DFT results

Calculations on Chevrel-phase NaMo6Se8 (r²SCAN geometry) with GGA-PBEsol yield an average carrier speed at the Fermi level of 1.79 ×10⁵ m/s.

Calculations on RbC8 (space group Fddd) (r2SCAN-relaxed structure, a < b < c) with r²SCAN yield an average carrier speed at the Fermi level of 7.10 ×10⁵ m/s.